Calculated properties

Formula & Symmetry & Theory & Result \\
\hline
rhombohedral ordered CdTe0.75Se0.25 & R3m & r2SCAN+rVV10 and r2SCAN & maximum longitudinal piezoelectric stress coefficient 0.16 C/m2; effective d_33 along the optimum direction 3.6 pC/N; largest shear component of the piezoelectric strain tensor 5.8 pC/N; abs(d_h) 0.5 pC/N; maximum g_33 over all directions 38.6 mV m/N; square of the maximum thickness-mode electromechanical coupling factor 0.4 % \\
rhombohedral ZnMn2GeO6 & R3 & r2SCAN+U and HSE06 & maximum longitudinal piezoelectric stress coefficient 1.10 C/m2; effective d_33 along the optimum direction 5.3 pC/N; largest shear component of the piezoelectric strain tensor 9.1 pC/N; abs(d_h) 5.7 pC/N; maximum g_33 over all directions 37.5 mV m/N; square of the maximum thickness-mode electromechanical coupling factor 3.2 % \\
tetragonal Tl3PbCl5 & P41 & r2SCAN+rVV10 and r2SCAN & maximum longitudinal piezoelectric stress coefficient 0.66 C/m2; effective d_33 along the optimum direction 24.1 pC/N; abs(d_h) 9.7 pC/N; maximum g_33 over all directions 76.1 mV m/N; square of the maximum thickness-mode electromechanical coupling factor 3.6 %; maximum effective transverse piezoelectric coefficient e_31,f 0.28 C/m2 \\
Aurivillius-phase SrBi2Ta2O9 & Cmc21 & r²SCAN & maximum longitudinal piezoelectric stress coefficient 5.22 C/m2; effective d_33 along the optimum direction 24.7 pC/N; largest shear component of the piezoelectric strain tensor 48.1 pC/N; abs(d_h) 27.1 pC/N; maximum g_33 over all directions 32.3 mV m/N; square of the maximum thickness-mode electromechanical coupling factor 16.1 % \\
tetragonal NaMg4(AsO4)3 & I-42d & r²SCAN & maximum longitudinal piezoelectric stress coefficient 0.18 C/m2; effective d_33 along the optimum direction 1.2 pC/N; largest shear component of the piezoelectric strain tensor 2.3 pC/N; abs(d_h) 0.0 pC/N; maximum g_33 over all directions 18.4 mV m/N; square of the maximum thickness-mode electromechanical coupling factor 0.2 % \\
hexagonal K2GeF6 & P63mc & r²SCAN & maximum longitudinal piezoelectric stress coefficient 0.12 C/m2; effective d_33 along the optimum direction 1.9 pC/N; largest shear component of the piezoelectric strain tensor 2.3 pC/N; abs(d_h) 4.1 pC/N; maximum g_33 over all directions 34.8 mV m/N; square of the maximum thickness-mode electromechanical coupling factor 0.6 % \\
InGa3N4 & P-43m & r²SCAN & maximum longitudinal piezoelectric stress coefficient 0.51 C/m2; effective d_33 along the optimum direction 1.9 pC/N; largest shear component of the piezoelectric strain tensor 3.4 pC/N; abs(d_h) 0.0 pC/N; maximum g_33 over all directions 19.7 mV m/N; square of the maximum thickness-mode electromechanical coupling factor 0.7 % \\
tetragonal BeSnSb2 & I-42d & r2SCAN+rVV10 and r2SCAN & maximum longitudinal piezoelectric stress coefficient 0.02 C/m2; effective d_33 along the optimum direction 0.2 pC/N; largest shear component of the piezoelectric strain tensor 0.5 pC/N; abs(d_h) 0.0 pC/N; maximum g_33 over all directions 1.6 mV m/N; square of the maximum thickness-mode electromechanical coupling factor 0.0 % \\
cubic PtSnSe & P213 & r²SCAN & maximum longitudinal piezoelectric stress coefficient 0.06 C/m2; effective d_33 along the optimum direction 0.5 pC/N; largest shear component of the piezoelectric strain tensor 0.9 pC/N; abs(d_h) 0.0 pC/N; maximum g_33 over all directions 2.0 mV m/N; square of the maximum thickness-mode electromechanical coupling factor 0.0 % \\
tetragonal AgAl3As2Te2 & P-4m2 & r2SCAN+rVV10 and r2SCAN & maximum longitudinal piezoelectric stress coefficient 0.03 C/m2; effective d_33 along the optimum direction 0.4 pC/N; largest shear component of the piezoelectric strain tensor 1.3 pC/N; abs(d_h) 0.0 pC/N; maximum g_33 over all directions 4.4 mV m/N; square of the maximum thickness-mode electromechanical coupling factor 0.0 % \\
trigonal ZnS & P3m1 & r²SCAN & maximum longitudinal piezoelectric stress coefficient 0.16 C/m2; effective d_33 along the optimum direction 1.6 pC/N; largest shear component of the piezoelectric strain tensor 2.8 pC/N; abs(d_h) 0.2 pC/N; maximum g_33 over all directions 21.3 mV m/N; square of the maximum thickness-mode electromechanical coupling factor 0.2 % \\
alpha-B2O3 & P3121 & r²SCAN & maximum longitudinal piezoelectric stress coefficient 0.20 C/m2; effective d_33 along the optimum direction 1.5 pC/N; largest shear component of the piezoelectric strain tensor 3.1 pC/N; abs(d_h) 0.0 pC/N; maximum g_33 over all directions 33.6 mV m/N; square of the maximum thickness-mode electromechanical coupling factor 0.5 % \\